{"formula": "baddeleyite-type HfO2", "case": "W-on-Hf substitution paired with a Zr-on-Hf substitution (W_Hf–Zr_Hf), charge 0, spin 1, about C1 symmetry, nucleus: W with 7 O at 2.02 to 2.20 Å, part of the defect and with the most spin", "xc": "hybrid DFT (HSE06)", "remark": "transition-metal guests' couplings missed their lab check; much of the isotropic part may be the PAW potential's error; the PAW potential made test molecules' isotropic parts too large; the orbital term is left out, and may be large; the isotropic part lacks core polarization; in a test radical the isotropic part was over 25% off the all-electron value", "principal ¹⁸³W hyperfine coupling constant (smallest in magnitude) [MHz]": -159, "¹⁸³W A-tensor principal component with the second-largest absolute value [MHz]": -179, "largest-magnitude ¹⁸³W HFC principal component [MHz]": -198}
{"formula": "nitrogen interstitial close to the SiO2/Si3N4 interface", "case": "1.2 Å deep in the amorphous SiO2 measured from interface #1, number of bonds: 1 to N for charge +3 e, 3 to Si for charge -3 e", "xc": "hybrid DFT (HSE06)", "remark": "one site in one model; a metastable level; includes a wider rearrangement of the stack; the defect moves or rebonds away from this site; not converged with the cell's size; this method missed its lab check", "E(-2/-3) − E_V, with E_V of amorphous Si3N4 [eV]": 1.82, "trap depth below the conduction band of amorphous Si3N4, -2/-3 transition [eV]": 2.62, "E(-2/-3) − E_V, with E_V of amorphous SiO2 [eV]": 4.23, "trap depth below the conduction band of amorphous SiO2, -2/-3 transition [eV]": 3.24}
{"formula": "O-deficient site (V_O) with added F close to the a-HfO2/a-SiO2 interface", "case": "z = 5.5 Å into amorphous SiO2, with z = 0 at interface 1", "xc": "HISS", "remark": "one site in one model; not checked against measurements", "binding energy E_b referenced to an isolated F atom, positive for a bound state, with the defect charge unchanged at +1 [eV]": 6.52, "binding energy E_b referenced to an isolated F atom, positive for a bound state, with the defect charge unchanged at 0 [eV]": 2.64, "fluorine binding energy (positive when bound, relative to the free atom) for E_F at the top of the valence band of amorphous HfO2 [eV]": 3.97, "E_b(F) at E_F = midgap of a-HfO2 (vs. free F atom, E_b > 0 means bound) [eV]": 4.65, "binding energy of F relative to a free F atom (positive if bound), Fermi level at the CBM of amorphous HfO2 [eV]": 4.63}
{"formula": "CuAu-I ordered GaInAs2", "sg": "P-4m2, No. 115", "case": "Zn-on-Ga substitution paired with a H interstitial (Zn_Ga–H_i), In and Ga in alternate (001) planes (the real alloy is mostly random), charge 0, Cs symmetry, local vibrational mode: the highest of 3, mainly a stretch of As-H", "xc": "PBEsol at r²SCAN's lattice", "harmonic mode frequency ω (64-site supercell, Brillouin zone sampled at one point) [cm-1]": 1988}